formula & space group & functional & result \\
\hline
Gd3CuO6 & R-3 & r2SCAN+U+rVV10 & calculated smallest valence-to-conduction band separation at the same k-point 1.14 eV \\
hexagonal Lu-Pt-In compound LuPtIn & P$\bar{6}$2m & r²SCAN & calculated VBM–CBM gap 0.00 eV \\
Mn3GeC & Pm-3m & r²SCAN & bulk modulus K 100 GPa \\
rock-salt barium selenide & Fm$\bar{3}$m & AFQMC on cohesion (against r2SCAN+rVV10) & AFQMC correction to E$_{coh}$ -0.23 eV per atom \\
triclinic Fe-Al compound Fe$_7$Al$_{12}$(0 1 $\bar{2}$) & P$\bar{1}$ & r²SCAN & surface energy 1.74 J m⁻² \\
GeV3O9 & Cc & r2SCAN+DMFT at 600 K & magnetic-ion share of the DMFT DOS at the gap edge where that share is smaller (0 if gapless or if a wide band sets the gap) 30 % \\
tetragonal niobium vanadium oxide NbV$_2$O$_6$ & P4$_2$/mnm & r²SCAN & E$_f$ -2.75 eV per atom \\
rhombohedral Au1 P1 Si1 & R3m & r²SCAN & magnetic moment 0.00 μB per atom \\
Ti4ZnGa5 & P4/m & r²SCAN & V/N 15.3 Å3/atom \\
AsSe2 & P21 & HSE & calculated VBM–CBM gap 1.38 eV \\
orthorhombic hafnium manganese nitride Hf$_3$MnN & Cmcm & r²SCAN & site magnetic moment (max.) 3.44 Bohr magnetons; μ$_{0M}$ 0.00 T; absolute DOS spin polarization at E$_F$ 0.00 %; energy of the lowest non-ferromagnetic order relative to the ferromagnetic state -55 meV per magnetic atom \\
orthorhombic sodium tin bromide Na$_2$SnBr$_4$ & Cmmm & r2SCAN+rVV10 & shear modulus 10 GPa; modulus of elasticity in tension 24 GPa \\